First-principles data

| Crystal | Symmetry | Method | Remark | Result | experimental value |
|---|---|---|---|---|---|
| tetragonal GaMgO4Rh | #91 | DFT-r2SCAN | - | gap slope with pressure 9.7 meV/GPa; theoretical gap slope with log volume -1.81 eV; theoretical least direct gap slope with log volume -1.82 eV; hydrostatic bulk modulus 187 GPa | - |
| La2Zn2SbAsO2 | P4mm | DFT-r2SCAN | - | gap slope with pressure -14.2 meV/GPa; theoretical gap slope with log volume 0.97 eV; theoretical least direct gap slope with log volume 0.97 eV; hydrostatic bulk modulus 68.4 GPa | - |
| half-Heusler HfCoBi | F-43m | DFT-r2SCAN | - | gap slope with pressure 8.5 meV/GPa; theoretical gap slope with log volume -1.15 eV; theoretical least direct gap slope with log volume -7.40 eV; hydrostatic bulk modulus 136 GPa | - |
| rhombohedral Ga7Se10 | #155 | r2SCAN+rVV10 | - | gap slope with pressure 81.7 meV/GPa; theoretical gap slope with log volume -2.37 eV; theoretical least direct gap slope with log volume -2.25 eV; hydrostatic bulk modulus 29.0 GPa | - |
| monoclinic B2O5SrZn | #5 | DFT-r2SCAN | - | gap slope with pressure 54.6 meV/GPa; theoretical gap slope with log volume -3.46 eV; theoretical least direct gap slope with log volume -3.41 eV; hydrostatic bulk modulus 63.3 GPa | - |
| monoclinic BaO3Sn2 | #15 | DFT-r2SCAN | - | gap slope with pressure -34.7 meV/GPa; theoretical gap slope with log volume 1.47 eV; theoretical least direct gap slope with log volume 1.68 eV; hydrostatic bulk modulus 42.4 GPa | - |
| rhombohedral C8H12FeK2N12 | #148 | r2SCAN+rVV10 | - | gap slope with pressure 50.0 meV/GPa; theoretical gap slope with log volume -1.01 eV; theoretical least direct gap slope with log volume -1.07 eV; hydrostatic bulk modulus 20.2 GPa | - |
| edgarbaileyite (Hg6O7Si2) | - | DFT-r2SCAN | - | gap slope with pressure -93.4 meV/GPa; theoretical gap slope with log volume 4.32 eV; theoretical least direct gap slope with log volume 3.21 eV; hydrostatic bulk modulus 46.2 GPa | - |
| monoclinic OS2Sm2 | #14 | DFT-r2SCAN | 4f levels left out | gap slope with pressure -16.4 meV/GPa; theoretical gap slope with log volume 1.51 eV; hydrostatic bulk modulus 92.2 GPa | - |
| rhombohedral BCl2CsO3Zn2 | #155 | DFT-r2SCAN | - | gap slope with pressure 72.0 meV/GPa; theoretical gap slope with log volume -2.22 eV; theoretical least direct gap slope with log volume -1.86 eV; hydrostatic bulk modulus 30.9 GPa | - |
| cubic perovskite RbPbCl3 | Pm-3m | r2SCAN+rVV10 | - | gap slope with pressure -180 meV/GPa; theoretical gap slope with log volume 4.70 eV; theoretical least direct gap slope with log volume 4.70 eV; hydrostatic bulk modulus 26.1 GPa | - |
| C7H3NO4Zn | Pna21 | r2SCAN+rVV10 | - | gap slope with pressure -169 meV/GPa; theoretical gap slope with log volume 3.92 eV; hydrostatic bulk modulus 23.2 GPa | - |
| Ca2TeO5 | C2/c | DFT-r2SCAN | - | gap slope with pressure 42.4 meV/GPa; theoretical gap slope with log volume -4.62 eV; theoretical least direct gap slope with log volume -4.44 eV; hydrostatic bulk modulus 109 GPa | - |
| trigonal BaHfO8V2 | #164 | DFT-r2SCAN | - | gap slope with pressure 13.4 meV/GPa; theoretical gap slope with log volume -0.93 eV; theoretical least direct gap slope with log volume -0.93 eV; hydrostatic bulk modulus 69.4 GPa | - |
| triclinic C24H18Cl4Mn2N12 | #2 | r2SCAN+rVV10 | - | gap slope with pressure -74.3 meV/GPa; theoretical gap slope with log volume 1.05 eV; theoretical least direct gap slope with log volume 0.96 eV; log moment slope with log volume 0.00; hydrostatic bulk modulus 14.2 GPa | - |
| RbKSbF5 | Cmcm | r2SCAN+rVV10 | - | gap slope with pressure -1.0 meV/GPa; theoretical gap slope with log volume 0.03 eV; theoretical least direct gap slope with log volume -0.10 eV; hydrostatic bulk modulus 27.3 GPa | - |
| RhVO4 | Pnc2 | DFT-r2SCAN | - | gap slope with pressure -15.5 meV/GPa; theoretical gap slope with log volume 3.26 eV; theoretical least direct gap slope with log volume 1.68 eV; hydrostatic bulk modulus 211 GPa | - |
| rock-salt thallium monoiodide | - | r2SCAN+rVV10 | - | gap slope with pressure -190 meV/GPa; theoretical gap slope with log volume 3.50 eV; theoretical least direct gap slope with log volume 3.50 eV; hydrostatic bulk modulus 18.5 GPa | TlI (Cmcm): bulk modulus = 17.1 GPa |
| rhombohedral F6FeSc | #148 | r2SCAN+U | - | gap slope with pressure -90.7 meV/GPa; theoretical gap slope with log volume 1.07 eV; theoretical least direct gap slope with log volume 1.07 eV; log moment slope with log volume 0.00; hydrostatic bulk modulus 11.8 GPa | - |
| monoclinic I3NbTe | #13 | r2SCAN+rVV10 | - | gap slope with pressure -63.1 meV/GPa; theoretical gap slope with log volume 1.00 eV; theoretical least direct gap slope with log volume 0.94 eV; hydrostatic bulk modulus 15.8 GPa | - |
| hexagonal B2Bi2O7Sr | #176 | r2SCAN+rVV10 | - | gap slope with pressure 24.1 meV/GPa; theoretical gap slope with log volume -1.98 eV; theoretical least direct gap slope with log volume -1.93 eV; hydrostatic bulk modulus 82.2 GPa | - |
| ZnCoP2O7 | C2 | r2SCAN+U | - | gap slope with pressure -5.4 meV/GPa; theoretical gap slope with log volume 0.73 eV; theoretical least direct gap slope with log volume 0.65 eV; log moment slope with log volume 0.00; hydrostatic bulk modulus 136 GPa | - |
| monoclinic AgGeO5Sn | #15 | DFT-r2SCAN | - | gap slope with pressure 7.2 meV/GPa; theoretical gap slope with log volume -0.84 eV; theoretical least direct gap slope with log volume -0.30 eV; log moment slope with log volume 0.03; hydrostatic bulk modulus 117 GPa | - |
| monoclinic Ca7Ge2N9Nb | #11 | DFT-r2SCAN | - | gap slope with pressure 0.3 meV/GPa; theoretical gap slope with log volume -0.02 eV; theoretical least direct gap slope with log volume -0.09 eV; hydrostatic bulk modulus 98.3 GPa | - |